| compound | space group | functional | result |
|---|---|---|---|
| Cs2KAs | P63/mmc | r2SCAN+rVV10 | Cs RMS displacement per axis at 298 K 0.191 angstrom; K RMS displacement per axis at 298 K 0.202 angstrom; As RMS displacement per axis at 298 K 0.156 angstrom |
| KCrSnS4 | No. 6 | DFT (r2SCAN) | K RMS displacement per axis at 298 K 0.177 angstrom; Cr RMS displacement per axis at 298 K 0.088 angstrom; Sn RMS displacement per axis at 298 K 0.097 angstrom; S RMS displacement per axis at 298 K 0.097 angstrom |
| beta-PrZnPO | No. 166 | DFT (r2SCAN) | Pr RMS displacement per axis at 298 K 0.069 angstrom; Zn RMS displacement per axis at 298 K 0.094 angstrom; P RMS displacement per axis at 298 K 0.078 angstrom; O RMS displacement per axis at 298 K 0.080 angstrom |
| CuCrSbO6 | No. 102 | r2SCAN+U | Cu RMS displacement per axis at 298 K 0.057 angstrom; Cr RMS displacement per axis at 298 K 0.056 angstrom; Sb RMS displacement per axis at 298 K 0.053 angstrom; O RMS displacement per axis at 298 K 0.073 angstrom |
| CoNb4S8 | P63/mmc | DFT (r2SCAN) | Co RMS displacement per axis at 298 K 0.082 angstrom; Nb RMS displacement per axis at 298 K 0.064 angstrom; S RMS displacement per axis at 298 K 0.072 angstrom |
| CuMn2InSe4 | No. 121 | r2SCAN+rVV10 | Cu RMS displacement per axis at 298 K 0.146 angstrom; Mn RMS displacement per axis at 298 K 0.128 angstrom; In RMS displacement per axis at 298 K 0.120 angstrom; Se RMS displacement per axis at 298 K 0.117 angstrom |
| BaCuFeF7 | No. 9 | r2SCAN+U | Ba RMS displacement per axis at 298 K 0.102 angstrom; Cu RMS displacement per axis at 298 K 0.098 angstrom; Fe RMS displacement per axis at 298 K 0.086 angstrom; F RMS displacement per axis at 298 K 0.118 angstrom |
| Zr2ON2 | No. 139 | DFT (r2SCAN) | Zr RMS displacement per axis at 298 K 0.068 angstrom; O RMS displacement per axis at 298 K 0.127 angstrom; N RMS displacement per axis at 298 K 0.081 angstrom |
| SrPd3O6 | No. 65 | DFT (r2SCAN) | Sr RMS displacement per axis at 298 K 0.078 angstrom; Pd RMS displacement per axis at 298 K 0.056 angstrom; O RMS displacement per axis at 298 K 0.072 angstrom |
| K2ReH9 | No. 189 | DFT (r2SCAN) | K RMS displacement per axis at 298 K 0.165 angstrom; Re RMS displacement per axis at 298 K 0.127 angstrom; H RMS displacement per axis at 298 K 0.207 angstrom |
| Ba2AgF8 | No. 71 | DFT (r2SCAN) | Ag RMS displacement per axis at 298 K 0.101 angstrom; Ba RMS displacement per axis at 298 K 0.102 angstrom; F RMS displacement per axis at 298 K 0.140 angstrom |
| Cs2NaGaF6 | No. 166 | DFT (r2SCAN) | Cs RMS displacement per axis at 298 K 0.124 angstrom; Na RMS displacement per axis at 298 K 0.114 angstrom; Ga RMS displacement per axis at 298 K 0.093 angstrom; F RMS displacement per axis at 298 K 0.128 angstrom |